{"formula": "ordered SrS0.25Se0.75", "sg": "R-3m", "case": "iodine replacing sulfur, 1-in-4 replacement", "xc": "GGA-PBE", "lattice constant a [Å]": 4.439, "lattice constant c [Å]": 43.38, "mean distance from the doped site to its 6 nearest neighbours [Å]": 3.287, "change in volume per atom [%]": 1.516}
{"formula": "BiSnMn6", "sg": "P-6m2", "xc": "GGA-PBE", "lattice constant a [Å]": 5.537, "lattice constant c [Å]": 4.333}
{"formula": "TaW2", "sg": "P-3m1", "case": "rhenium replacing tantalum, 1-in-9 replacement", "xc": "GGA-PBE", "lattice constant a [Å]": 4.543, "lattice constant c [Å]": 2.786, "mean distance from the doped site to its 8 nearest neighbours [Å]": 2.764, "change in volume per atom [%]": -0.746}
{"formula": "HfZrS2TeSe", "sg": "Pm", "xc": "PBE+D3(BJ)", "lattice constant a [Å]": 6.422, "lattice constant b [Å]": 3.712, "lattice constant c [Å]": 12.46}
{"formula": "BiSbSTe2", "case": "P substituting for Te (next to 2 Bi and 1 Sb) in a sheet, 25% P", "xc": "GGA-PBEsol", "lattice constant a [Å]": 4.055, "lattice constant b [Å]": 7.048, "height between the outermost atoms [Å]": 7.072, "mean distance from the doped site to its 3 nearest neighbours [Å]": 2.664, "change in area per atom [%]": -4.811}
{"formula": "ilmenite TiNiO3", "xc": "GGA-PBEsol", "lattice constant a [Å]": 5.006, "lattice constant c [Å]": 13.56, "density [g/cm³]": 5.234, "mean distance to the nearest neighbour [Å]": 1.904, "mean distance from Ni to its 6 nearest neighbours [Å]": 2.035, "experiment": "a = 5.044, c = 13.819 Å (ilmenite), density 5.097 g/cm³"}
{"formula": "chalcopyrite InCuSe2", "sg": "I-42d", "case": "tin replacing indium, 12.5% Sn doping, +1.5% biaxial strain in the (001) plane", "xc": "GGA-PBEsol", "lattice constant a [Å]": 5.849, "lattice constant c [Å]": 11.43, "mean distance from the doped site to its 4 nearest neighbours [Å]": 2.725, "change in volume per atom [%]": 0.589}
{"formula": "AlBNP", "sg": "P-6m2", "case": "lead replacing aluminum, 1-in-9 replacement", "xc": "PBE+D3(BJ)", "lattice constant a [Å]": 3.183, "lattice constant c [Å]": 6.482, "mean distance from the doped site to its 3 nearest neighbours [Å]": 2.104, "change in volume per atom [%]": 0.958}
{"formula": "ZnSiPAs", "sg": "R3m", "case": "Li substituting for Zn, 1 in 7", "xc": "rev-vdW-DF2", "lattice constant a [Å]": 3.835, "lattice constant c [Å]": 19.27, "mean distance from the doped site to its 4 nearest neighbours [Å]": 2.323, "change in volume per atom [%]": -0.980}
{"formula": "L12 YAl3", "sg": "Pm-3m", "xc": "r²SCAN", "lattice constant a [Å]": 4.242}
{"formula": "MoTi", "case": "(010) film, ~9 Å thick ({110} of the parent cubic lattice)", "xc": "GGA-PBEsol", "lattice constant a [Å]": 3.133, "lattice constant b [Å]": 4.246, "mean distance to the nearest neighbour [Å]": 2.642, "height between the outermost atoms [Å]": 6.912}
{"formula": "Sn2ReMoS8", "sg": "Pmm2", "case": "zirconium replacing tin (site 2 of 2), 1-in-4 replacement", "xc": "PBE+D3(BJ)", "lattice constant a [Å]": 3.267, "lattice constant b [Å]": 11.88, "lattice constant c [Å]": 6.111, "mean distance from the doped site to its 6 nearest neighbours [Å]": 2.579, "change in volume per atom [%]": -1.889}
{"formula": "ZrHf2Se6", "case": "sheet", "xc": "GGA-PBEsol", "lattice constant a [Å]": 3.730, "lattice constant b [Å]": 9.826, "mean distance to the nearest neighbour [Å]": 2.655, "height between the outermost atoms [Å]": 3.153, "mean distance from Se to its 3 nearest neighbours [Å]": 2.662}
{"formula": "ScTaO4", "sg": "I41md", "case": "Zr substituting for Ta, 1 in 6", "xc": "GGA-PBEsol", "lattice constant a [Å]": 6.750, "lattice constant c [Å]": 6.301, "mean distance from the doped site to its 6 nearest neighbours [Å]": 2.091, "change in volume per atom [%]": 1.174}
{"formula": "Ga4Se3S", "sg": "P3m1", "case": "Br substituting for Se (site 2 of 3), 1 in 12", "xc": "PBE+D3(BJ)", "lattice constant a [Å]": 3.752, "lattice constant c [Å]": 15.89, "mean distance from the doped site to its 3 nearest neighbours [Å]": 2.697, "change in volume per atom [%]": 0.680}
{"formula": "TiTa3C4", "sg": "P4/mmm", "case": "zirconium replacing titanium, 1-in-4 replacement", "xc": "GGA-PBEsol", "lattice constant a [Å]": 3.135, "lattice constant c [Å]": 8.862, "mean distance from the doped site to its 6 nearest neighbours [Å]": 2.263, "change in volume per atom [%]": 1.366}
{"formula": "ordered W0.5Mo0.5S2", "sg": "P-6m2", "case": "vanadium replacing molybdenum, 11.1% V substitution", "xc": "PBE+D3(BJ)", "lattice constant a [Å]": 3.155, "lattice constant c [Å]": 12.01, "mean distance from the doped site to its 6 nearest neighbours [Å]": 2.345, "change in volume per atom [%]": -0.676}
{"formula": "GeSiO4", "sg": "Cmmm", "case": "Bi substituting for Si, 1 in 4", "xc": "GGA-PBEsol", "lattice constant a [Å]": 6.364, "lattice constant b [Å]": 6.260, "lattice constant c [Å]": 2.890, "mean distance from the doped site to its 6 nearest neighbours [Å]": 2.123, "change in volume per atom [%]": 10.25}
{"formula": "GaIn2N3", "sg": "Cmc21", "xc": "GGA-PBE", "lattice constant a [Å]": 3.446, "lattice constant b [Å]": 18.08, "lattice constant c [Å]": 5.589, "density [g/cm³]": 6.511, "mean distance to the nearest neighbour [Å]": 2.073, "mean distance from Ga to its 4 nearest neighbours [Å]": 2.004}
{"formula": "SnCuO2", "sg": "P4mm", "xc": "PBE+D3(BJ)", "lattice constant a [Å]": 3.856, "density [g/cm³]": 5.907, "mean distance to the nearest neighbour [Å]": 2.034, "mean spacing of the layers [Å]": 4.050}
{"formula": "Y2O2Se", "sg": "I4/mmm", "xc": "GGA-PBEsol", "lattice constant a [Å]": 3.789, "lattice constant c [Å]": 11.95, "density [g/cm³]": 5.589, "mean distance to the nearest neighbour [Å]": 2.414, "mean distance from Se to its 22 nearest neighbours [Å]": 3.536}
{"formula": "Au2S3", "sg": "Fdd2", "xc": "GGA-PBEsol", "lattice constant a [Å]": 11.51, "lattice constant b [Å]": 14.19, "lattice constant c [Å]": 4.998, "density [g/cm³]": 7.976, "experiment": "Au2S3 (amorphous): density 8.75 g/cm³"}
{"formula": "Al2GaAs3", "sg": "P3m1", "case": "tellurium replacing arsenic (next to 1 Al and 3 Ga), 1-in-12 replacement", "xc": "r²SCAN", "lattice constant a [Å]": 4.057, "lattice constant c [Å]": 9.875, "mean distance from the doped site to its 4 nearest neighbours [Å]": 2.681, "change in volume per atom [%]": 2.768}
{"formula": "ordered CdAs0.5P1.5", "sg": "C2", "xc": "GGA-PBEsol", "lattice constant a [Å]": 9.021, "lattice constant b [Å]": 7.591, "lattice constant c [Å]": 4.486}